crystal  symmetry  case  functional  result
Ru$_7$Pd  Im-3m  -  DFT (LDA)  mean density of states in a window of roughly ±0.2 eV centred on E$_F$ 2.011 states/eV per atom
Y$_2$Ir$_3$Cu  R-3m  -  DFT (LDA)  mean density of states in a window of roughly ±0.2 eV centred on E$_F$ 0.706 states/eV per atom
tantalum diselenide  R-3m  -  HSEsol+SOC  mean density of states in a window of roughly ±0.2 eV centred on E$_F$ 0.472 states/eV per atom; average electron speed at the Fermi level 5.715 10⁵ m/s
GaAl$_3$N$_2$As$_2$  P3m1  constrained to the GaAl$_3$N$_2$P$_2$ lattice  DFT-HSE06  mean density of states in a window of roughly ±0.2 eV centred on E$_F$ 0.057 states/eV per atom